Simulation summary

Compound	Case	Method	Remark	Result
aluminum nitride (AlN)	Alᵢ, charge 0, spin 1/2, about Cs symmetry	PBEsol on HSE06 geometries	-	spin population summed over all Al atoms 0.65 electrons; spin population summed over all N atoms 0.35 electrons
sapphire (Al₂O₃)	Mg_Al–Hᵢ, charge +1, spin 1/2, about C1 symmetry	PBEsol on HSE06 geometries	this charge is never the stable one	spin population summed over all Al atoms -0.01 electrons; spin population summed over all H atoms 0.00 electrons; spin population summed over all Mg atoms 0.00 electrons; spin population summed over all O atoms 1.01 electrons